LDA run on Mg3PtAu2(1 0 1) surface (P4/mmm), 12.1 Å thick layer (remark: doubtful) finished: DOS near E_F (about ±0.2 eV) = 0.323 states/eV per atom
PBEsol run on MoSi2(0 0 1) surface (Pnma), 8.4 Å thick layer finished: DOS near E_F (about ±0.2 eV) = 0.266 states/eV per atom
PBEsol run on C49 TiSi2 (Cmcm) finished: DOS near E_F (about ±0.2 eV) = 0.262 states/eV per atom
HSE06 run on V3Cr2Ru(1 1 0) surface (P4/mmm), 6.2 Å thick layer finished: DOS near E_F (about ±0.2 eV) = 0.700 states/eV per atom
r2SCAN run on Hf3Se4 (C2/m), (010) surface, 8.9 Å film finished: DOS near E_F (about ±0.2 eV) = 0.525 states/eV per atom
r2SCAN run on Ti3Te4 (C2/m) finished: DOS near E_F (about ±0.2 eV) = 0.845 states/eV per atom
LDA run on TaRu3, (0001)-oriented film, t ≈ 9 Å, outermost Ru atoms replaced with Al finished: DOS near E_F (about ±0.2 eV) = 0.823 states/eV per atom
HSE06 run on WAl, (001)-oriented film, ~12 Å thick ({100} of the parent cubic lattice) finished: DOS near E_F (about ±0.2 eV) = 0.073 states/eV per atom
r2SCAN run on Ba2PtSi (R3m), (11-20) surface, 8.6 Å film finished: DOS near E_F (about ±0.2 eV) = 1.014 states/eV per atom
mBEEF run on LaY4Ag(1 0 1) surface (P4/mmm), 10.4 Å thick layer finished: DOS near E_F (about ±0.2 eV) = 1.422 states/eV per atom
PBEsol run on Mg3Ru2PtSn3 (P-62m), (10-10) surface, 12.9 Å film (remark: doubtful) finished: DOS near E_F (about ±0.2 eV) = 0.554 states/eV per atom
PBEsol run on Ru3PtGeSi3 (P4mm) finished: DOS near E_F (about ±0.2 eV) = 0.407 states/eV per atom, shear modulus (VRH average) = 86.26 GPa, Hill Young's modulus E_H = 231.8 GPa, elastic constant C11 = 375.7 GPa, elastic constant C12 = 165.6 GPa, elastic constant C13 = 199.6 GPa
HSE06 run on Zr4SnC2Se(11-20) surface (P-6m2), 6.8 Å thick layer finished: DOS near E_F (about ±0.2 eV) = 0.417 states/eV per atom
r2SCAN run on MgZr2Au3, (101) film, about 12 Å thick ({301} on the underlying tetragonal axes), with Hg for the outermost Au finished: DOS near E_F (about ±0.2 eV) = 0.770 states/eV per atom
rMS-RPBEl run on ScIrGa2(1 1 0) surface (Cmcm), 3.8 Å thick layer (remark: doubtful) finished: DOS near E_F (about ±0.2 eV) = 0.479 states/eV per atom
r2SCAN run on Au2SnSb (R-3m), (11-20) surface, 14.2 Å film finished: DOS near E_F (about ±0.2 eV) = 0.470 states/eV per atom
r²SCAN+SOC run on Hf2GaC (P63/mmc), (11-20) surface, 8.1 Å film finished: DOS near E_F (about ±0.2 eV) = 0.643 states/eV per atom
PBEsol run on La4AgIn (P4/mmm) finished: DOS near E_F (about ±0.2 eV) = 1.108 states/eV per atom, shear modulus (VRH average) = 15.43 GPa, Hill Young's modulus E_H = 40.00 GPa, elastic constant C11 = 59.73 GPa, elastic constant C12 = 36.50 GPa, elastic constant C13 = 25.29 GPa
HSEsol run on Ru3Rh(1 0 0) surface (Imm2), 6.7 Å thick layer finished: DOS near E_F (about ±0.2 eV) = 0.707 states/eV per atom
HSE03+SOC run on IrIn2 (I4/mcm), (101) surface, 8.5 Å film finished: DOS near E_F (about ±0.2 eV) = 0.511 states/eV per atom
PBEsol run on TiTaWAl, (110) film, about 12 Å thick finished: DOS near E_F (about ±0.2 eV) = 0.781 states/eV per atom
PBEsol run on Co4Pt5Zn (P4/mmm), (110) surface, 3.8 Å film finished: DOS near E_F (about ±0.2 eV) = 1.227 states/eV per atom, spin polarisation in the vicinity of the Fermi level = -70.28 %, maximum atom-resolved spin moment = 2.084 Bohr magnetons
optB86b-vdW run on MgLaIrGe2 (I-4m2) finished: DOS near E_F (about ±0.2 eV) = 0.486 states/eV per atom
LDA run on Ag2Al7 (P-31m) (remark: doubtful) finished: DOS near E_F (about ±0.2 eV) = 0.315 states/eV per atom